Calculated properties

Compound & Symmetry & System & Method & Result \\
\hline
CuMnLa2As2O2 & P-4m2 & - & r2SCAN with spin–orbit coupling & MAE per unit volume -0.12 MJ/m³; MAE -0.11 meV per magnetic atom \\
V3Cu2 & I4/mmm & - & r2SCAN with spin–orbit coupling & MAE per unit volume 0.014 MJ/m³; MAE 0.0029 meV per magnetic atom \\
ZrCr2Te4 & C2/m & - & r2SCAN with spin–orbit coupling & MAE per unit volume 0.33 MJ/m³; anisotropy field 1.7 T \\
Cs2OsF6 & I4/mmm & 189Os Mössbauer spectrum & r2SCAN & quadrupole coupling eQV_zz at the Os site 26.86 mm/s; main component Vzz of the EFG tensor at Os 37.7 ×10²¹ V/m²; electric field gradient asymmetry η at the osmium nucleus 0.00 \\